At the RPBE//rev-vdW-DF2 level, HCN adsorbed on the Ru (0001) facet (remark: the same calculation in rev-vdW-DF2 missed its lab check on binding energies) shows an adsorption free energy in the harmonic approximation at 200 °C and 10 Pa of 0.01 eV, an adsorption free energy in the harmonic approximation at 300 °C and 10 Pa of 0.26 eV and an adsorption free energy in the harmonic approximation at 400 °C and 10 Pa of 0.51 eV.

According to r2SCAN+rVV10//rev-vdW-DF2, TiI₄ on the mixed nitrogen/titanium-terminated TiN (100) surface (remark: the same calculation in rev-vdW-DF2 missed its lab check on binding energies; an adsorbed state has a lower form, perhaps behind a barrier) has an adsorption free energy in the harmonic approximation at 200 °C and 10 Pa of -1.28 eV, an adsorption free energy in the harmonic approximation at 300 °C and 10 Pa of -1.02 eV and an adsorption free energy in the harmonic approximation at 400 °C and 10 Pa of -0.76 eV.

According to r2SCAN+rVV10//rev-vdW-DF2, CH3CHCH2 adsorbed on Rh(211) (remark: the same calculation in rev-vdW-DF2 missed its lab check on binding energies; the slab's lower magnetic state isn't used) has an adsorption free energy in the harmonic approximation at 200 °C and 10 Pa of -0.69 eV, an adsorption free energy in the harmonic approximation at 300 °C and 10 Pa of -0.43 eV and an adsorption free energy in the harmonic approximation at 400 °C and 10 Pa of -0.17 eV.

At the r2SCAN+rVV10//rev-vdW-DF2 level, CH3CHCH2 adsorbed on Mo(111) (remark: the same calculation in rev-vdW-DF2 missed its lab check on binding energies) shows an adsorption free energy in the harmonic approximation at 200 °C and 10 Pa of -0.51 eV, an adsorption free energy in the harmonic approximation at 300 °C and 10 Pa of -0.24 eV and an adsorption free energy in the harmonic approximation at 400 °C and 10 Pa of 0.02 eV.

At the rev-vdW-DF2 level, adsorbed SiH₃N(C(CH₃)(NCH(CH₃)₂))(CH(CH₃)₂) on cobalt (0001) (remark: this method missed its lab check on binding energies; some starts fell apart, so it may be short-lived) shows an adsorption free energy in the harmonic approximation at 200 °C and 10 Pa of 0.81 eV, an adsorption free energy in the harmonic approximation at 300 °C and 10 Pa of 1.09 eV and an adsorption free energy in the harmonic approximation at 400 °C and 10 Pa of 1.36 eV.

According to optB88-vdW//rev-vdW-DF2, atomic I on Si-terminated PtSi(011) (axes b < a < c) (remark: the same calculation in rev-vdW-DF2 missed its lab check on binding energies) has an adsorption free energy in the harmonic approximation at 200 °C and 10 Pa of -1.73 eV, an adsorption free energy in the harmonic approximation at 300 °C and 10 Pa of -1.53 eV and an adsorption free energy in the harmonic approximation at 400 °C and 10 Pa of -1.32 eV.

At the optB88-vdW//rev-vdW-DF2 level, O2 adsorbed on Co/Si-terminated CoSi(100) (remark: the same calculation in rev-vdW-DF2 missed its lab check on binding energies; some starts fell apart, so it may be short-lived) shows an adsorption free energy in the harmonic approximation at 200 °C and 10 Pa of -1.18 eV, an adsorption free energy in the harmonic approximation at 300 °C and 10 Pa of -0.93 eV and an adsorption free energy in the harmonic approximation at 400 °C and 10 Pa of -0.68 eV.

According to optB88-vdW//rev-vdW-DF2, Si3H8 adsorbed on Si-terminated C54-TiSi2(111) (remark: the same calculation in rev-vdW-DF2 missed its lab check on binding energies; some starts fell apart, so it may be short-lived) has an adsorption free energy in the harmonic approximation at 200 °C and 10 Pa of 0.64 eV, an adsorption free energy in the harmonic approximation at 300 °C and 10 Pa of 0.92 eV and an adsorption free energy in the harmonic approximation at 400 °C and 10 Pa of 1.20 eV.